DFT results

At the DFT (r2SCAN) level, TiS2 (space group I4_1/amd) (remark: doubtful) shows a DOS within ~0.2 eV of E_F of 0.081 states/eV per atom.

At the DFT (LDA) level, alpha-Ca shows a DOS within ~0.2 eV of E_F of 1.303 states/eV per atom, an average Fermi velocity of 3.434 10⁵ m/s, a Drude plasma energy ħω_p averaged over directions of 3.858 eV and a ρ_0λ averaged over transport directions of 11.56 10⁻¹⁶ Ω m².